## Na4P3 (Cmcm), T/K = 300
r²SCAN results
remark: metallic, and in good metals electrons carry most of the heat; the lattice part leaves out scattering by electrons, so may be too high
lattice thermal conductivity: 1.4 W/(m K)
isotopically pure lattice thermal conductivity: 1.4 W/(m K)
lattice thermal conductivity in 100 nm grains: 1.3 W/(m K)
lattice thermal diffusivity: 0.81 mm²/s
isochoric heat capacity: 1.77 MJ/(m³ K)
heat capacity weighted anharmonic linewidth percent of frequency: 3.4

## AlScTeO6 (P-31c), T/K = 600
r²SCAN results
lattice thermal conductivity: 6.1 W/(m K)
isotopically pure lattice thermal conductivity: 6.2 W/(m K)
lattice thermal conductivity in 100 nm grains: 4.7 W/(m K)
lattice thermal diffusivity: 1.8 mm²/s
isochoric heat capacity: 3.46 MJ/(m³ K)
heat capacity weighted anharmonic linewidth percent of frequency: 2.0

## strontium hydride chloride (P4/nmm), T/K = 600
r²SCAN results
lattice thermal conductivity (a): 2.1 W/(m K)
lattice thermal conductivity (b): 2.1 W/(m K)
lattice thermal conductivity (c): 1.4 W/(m K)

## brownmillerite-type In2Sr2O5, T/K = 300
r²SCAN results
lattice thermal conductivity: 2.5 W/(m K)
isotopically pure lattice thermal conductivity: 2.5 W/(m K)
lattice thermal conductivity in 100 nm grains: 1.9 W/(m K)
lattice thermal diffusivity: 1.1 mm²/s
isochoric heat capacity: 2.24 MJ/(m³ K)
heat capacity weighted anharmonic linewidth percent of frequency: 4.0